Calculations on La3Zn3Si2 in Cmcm with r2SCAN meta-GGA yield a mean formation energy of a set of vacancies of 1.61 eV.
With r2SCAN meta-GGA, we obtain for Ba2Rh12Sb7 in P-6 a mean formation energy of a set of vacancies of 0.93 eV.
With r2SCAN meta-GGA, we obtain for Ni5GaAl2 in I4/mmm a mean formation energy of a set of vacancies of 0.76 eV.
Calculations on ordered W0.8Mo0.2 in I4/m with r2SCAN meta-GGA yield a mean formation energy of a set of vacancies of 3.51 eV.
Calculations on Ti6N in P-31m with r2SCAN meta-GGA yield a mean formation energy of a set of vacancies of 2.78 eV.
Calculations on FeRu in Pm-3m with r2SCAN meta-GGA yield a mean formation energy of a set of vacancies of 2.06 eV.
Calculations on Si4Th5 in P4_12_12 with r2SCAN meta-GGA yield a mean formation energy of a set of vacancies of 1.42 eV.
With r2SCAN meta-GGA, we obtain for ordered AgCd0.75Zn0.25 in P4/mmm a mean formation energy of a set of vacancies of 0.41 eV.
With r2SCAN+rVV10, we obtain for BiPb2Sr in P4/mmm a mean formation energy of a set of vacancies of 0.61 eV.
Calculations on IrSnU in P-62m with r2SCAN meta-GGA yield a mean formation energy of a set of vacancies of 1.63 eV.
Calculations on TiCoSi in Pnma with DFT (PBEsol) yield a mean formation energy of a set of vacancies of 2.50 eV.
With r2SCAN meta-GGA, we obtain for LaY2Ge4 in Immm a mean formation energy of a set of vacancies of 0.81 eV.
With r2SCAN meta-GGA, we obtain for Nb5Si3 in I4/mcm a mean formation energy of a set of vacancies of 2.08 eV.
With r2SCAN meta-GGA, we obtain for CaDyZn17 in R3m a mean formation energy of a set of vacancies of 0.88 eV.
Calculations on Gd4PbSb2 in I-42d with r2SCAN+rVV10 yield a mean formation energy of a set of vacancies of 1.72 eV.
Calculations on CoPd3 in Pm-3m with r2SCAN meta-GGA yield a mean formation energy of a set of vacancies of 1.15 eV.